Task: estimate the r²SCAN+rVV10 result for a full inhibitor layer of pinacolborane (bound by HBpin → BC6H12O2* + ½ H2) on bare Cu(111) (1.48 nm² cell, 2.7 molecules per nm²).
Answer: mean length of the B-Cu bonds to the surface 2.24 Å, mean length of the O-Cu bonds to the surface 2.20 Å, mean Bader charge of a molecule's largest adsorbed fragment -0.20 e and change in the cell's dipole moment from the uninhibited surface (positive if its positive end points outward) 1.63 e Å